DFT results

| compound | case | theory | remark | result |
|---|---|---|---|---|
| single iodine solute atom on a substitutional site 2.2 Å below the (0001) surface of titanium | - | rev-vdW-DF2 | magnetic, but relaxed without spin | height of I above the clean surface's top atoms -2.27 Å; displacement of I from the lattice site 0.11 Å; distance from I to the nearest Ti 2.86 Å; Bader charge of I -1.29 e; largest displacement of a host atom 0.17 Å |
| I-doped stepped Ru(10-15) (one dopant atom on the Ru site 2.3 Å below the surface) | - | rev-vdW-DF2 | metastable, as a structure with a displaced host atom lies over 1 eV lower | height of I above the clean surface's top atoms -2.21 Å; displacement of I from the lattice site 0.08 Å; distance from I to the nearest Ru 2.63 Å; Bader charge of I 0.20 e; largest displacement of a host atom 0.19 Å |
| I in place of one Si atom in the top plane of the Si-terminated PtSi(011) surface | axes b < a < c, I relaxes off the site | rev-vdW-DF2 | metastable, as the impurity lies lower away from the site | height of I above the clean surface's top atoms 1.38 Å; displacement of I from the lattice site 2.24 Å; distance from I to the nearest Pt 2.75 Å; Bader charge of I -0.15 e; largest displacement of a host atom 0.29 Å |
| substitutional I at the Ti site 4.6 Å below the Si/Ti-terminated C54-TiSi2(131) surface | axes a < b < c | rev-vdW-DF2 | metastable, as a structure with a displaced host atom lies lower | height of I above the clean surface's top atoms -4.57 Å; displacement of I from the lattice site 0.58 Å; distance from I to the nearest Si 2.54 Å; distance from I to the nearest Ti 2.84 Å; Bader charge of I -0.46 e; largest displacement of a host atom 0.58 Å |
| I substituting for one Al atom at a depth of 2.2 Å in Al/Ir-terminated IrAl(110) | - | rev-vdW-DF2 | metastable, as the impurity lies over 1 eV lower away from the site | height of I above the clean surface's top atoms -1.94 Å; displacement of I from the lattice site 0.30 Å; distance from I to the nearest Ir 2.52 Å; distance from I to the nearest Al 3.06 Å; Bader charge of I 0.46 e; largest displacement of a host atom 0.29 Å |
| I in place of one Si atom 1.4 Å below the Si-terminated NiSi2(111) surface | - | rev-vdW-DF2 | metastable, as the impurity lies over 1 eV lower away from the site | height of I above the clean surface's top atoms -1.21 Å; displacement of I from the lattice site 0.23 Å; distance from I to the nearest Ni 2.44 Å; distance from I to the nearest Si 2.89 Å; Bader charge of I -0.04 e; largest displacement of a host atom 0.41 Å |
| NbSi2(10-12) slab with one I atom substituted at the Nb site 1.2 Å below its Si-terminated surface | I relaxes off the site | rev-vdW-DF2 | a host atom moved far off its site | height of I above the clean surface's top atoms 0.66 Å; displacement of I from the lattice site 2.23 Å; distance from I to the nearest Si 2.83 Å; distance from I to the nearest Nb 2.93 Å; Bader charge of I -0.33 e; largest displacement of a host atom 1.24 Å |
| ScSi(010) slab with one I atom substituted at the Si site 2.1 Å below its Sc-terminated surface | axes c < a < b | rev-vdW-DF2 | - | height of I above the clean surface's top atoms -2.30 Å; displacement of I from the lattice site 0.23 Å; distance from I to the nearest Sc 2.72 Å; distance from I to the nearest Si 3.13 Å; Bader charge of I -0.99 e; largest displacement of a host atom 0.56 Å |
| I in place of one N atom in the top plane of the TiN(100) surface | I relaxes off the site | rev-vdW-DF2 | run without spin, though it may be magnetic | height of I above the clean surface's top atoms 1.96 Å; displacement of I from the lattice site 1.96 Å; distance from I to the nearest Ti 3.06 Å; distance from I to the nearest N 3.57 Å; Bader charge of I -0.63 e; largest displacement of a host atom 0.13 Å |
| one I atom replacing one Al atom 2.9 Å under the Al-terminated (100) face of NiAl | - | rev-vdW-DF2 | - | height of I above the clean surface's top atoms -2.83 Å; displacement of I from the lattice site 0.02 Å; distance from I to the nearest Ni 2.59 Å; distance from I to the nearest Al 2.96 Å; Bader charge of I -0.33 e; largest displacement of a host atom 0.30 Å |
| I in place of one Si atom 3.8 Å below the Co/Si-terminated CoSi2(110) surface | - | rev-vdW-DF2 | - | height of I above the clean surface's top atoms -3.71 Å; displacement of I from the lattice site 0.11 Å; distance from I to the nearest Co 2.38 Å; distance from I to the nearest Si 2.80 Å; Bader charge of I 0.00 e; largest displacement of a host atom 0.28 Å |
| Mo/Si-terminated tetragonal MoSi2(110) with one Mo atom at 4.6 Å depth replaced by I | - | rev-vdW-DF2 | - | height of I above the clean surface's top atoms -3.87 Å; displacement of I from the lattice site 0.78 Å; distance from I to the nearest Si 2.61 Å; distance from I to the nearest Mo 2.77 Å; Bader charge of I -0.37 e; largest displacement of a host atom 0.78 Å |
| I in place of one Ir atom 2.2 Å below the Ir(111) surface | - | rev-vdW-DF2 | - | height of I above the clean surface's top atoms -1.87 Å; displacement of I from the lattice site 0.31 Å; distance from I to the nearest Ir 2.66 Å; Bader charge of I 0.67 e; largest displacement of a host atom 0.22 Å |
| I in place of one Al atom 4.0 Å below the Al-terminated Al3Ti(110) surface | - | rev-vdW-DF2 | - | height of I above the clean surface's top atoms -3.92 Å; displacement of I from the lattice site 0.04 Å; distance from I to the nearest Ti 2.68 Å; distance from I to the nearest Al 3.00 Å; Bader charge of I -1.12 e; largest displacement of a host atom 0.17 Å |
| I in place of one Rh atom 0.7 Å below the stepped Rh(211) surface | I relaxes off the site | rev-vdW-DF2 | metastable, as the impurity lies lower away from the site | height of I above the clean surface's top atoms 1.23 Å; displacement of I from the lattice site 1.98 Å; distance from I to the nearest Rh 2.61 Å; Bader charge of I -0.06 e; largest displacement of a host atom 0.05 Å |
| I in place of one Sc atom 0.2 Å below the Al/Sc-terminated Al3Sc(111) surface | I relaxes off the site | rev-vdW-DF2 | - | height of I above the clean surface's top atoms 1.74 Å; displacement of I from the lattice site 2.32 Å; distance from I to the nearest Al 2.80 Å; Bader charge of I -0.71 e; largest displacement of a host atom 0.23 Å |